Formula	Space group	Case	Theory	Remark	Result
cubic Ag3PO4	-	-0.8% strain applied along the [001] axis	GGA-PBEsol	-	median optical excitation energy 6.481 eV; strain energy E_s 0.169 meV per atom; σ_uniaxial (tensile > 0) -0.438 GPa
SrMg3Ge8O20	Pm	-	r²SCAN	-	median optical excitation energy 11.08 eV
tetragonal K2MgCl2I2	I4/mmm, No. 139	at 2 gigapascals	GGA-PBEsol	-	median optical excitation energy 7.896 eV
MgTe	P42/mnm	-0.5% uniaxial strain along [100]	TASK	-	median optical excitation energy 7.215 eV
orthorhombic Ba2LaAcO4Cl2	Amm2, No. 38	-	r²SCAN	-	median optical excitation energy 8.947 eV
Mg2PbO4	C2/m	-	r²SCAN	-	median optical excitation energy 7.363 eV
tetragonal RbNaPo	P4/nmm, No. 129	-	r²SCAN	-	median optical excitation energy 4.767 eV
tetragonal Rb2TeO2F4	I4/m, No. 87	-0.75% strain applied along the [100] axis	GGA-PBEsol	-	median optical excitation energy 11.00 eV; strain energy E_s 0.103 meV per atom; σ_uniaxial (tensile > 0) -0.117 GPa
monoclinic CsO2I	C2/c, No. 15	-	MGGAC	-	median optical excitation energy 8.524 eV
monoclinic TeSe3O8	Pm, No. 6	+2% strain along [010], no Poisson relaxation	rev-vdW-DF2	-	median optical excitation energy 6.063 eV; strain energy E_s 1.662 meV per atom; σ_uniaxial (tensile > 0) 2.176 GPa
La2MoO6	I-42m	at 12 GPa	r²SCAN	-	median optical excitation energy 8.491 eV
WPb3S4Se4	R3m	-	GGA-PBEsol	-	median optical excitation energy 1.937 eV
orthorhombic InAl3As3P	Amm2, No. 38	-	mTASK	-	median optical excitation energy 5.944 eV
monoclinic Sr4PbSnS6	C2/m, No. 12	-	GGA-PBEsol	-	median optical excitation energy 4.432 eV
monoclinic TlTeS	P21/c, No. 14	-	MVS	doubtful: so small a gap may close between the k-points	median optical excitation energy 3.357 eV
hexagonal Kr	P63/mmc, No. 194	-	r²SCAN+rVV10	-	median optical excitation energy 13.46 eV